Formula & Space group & Theory & Optical anisotropy Δn & Optical index n \\
\hline
Al2WO6 & P42/mnm & r2SCAN+U, of the electrons alone, at long wavelengths & 0.112 & 2.096 \\